DFT results

Formula, Symmetry, Functional, Lowest zone-centre optic mode frequency (negative when imaginary) [cm^-1]
Hg₂SbBr, P3m1, MACE-MPA-0 (machine-learned potential), 23.60